When Hf2ScN2 in Immm is calculated with Ziman's formula (on r²SCAN's electron-phonon coupling, with PBEsol's spin-orbit correction), the temperature coefficient of the phonon-limited resistivity at room temperature is 0.422 % per K.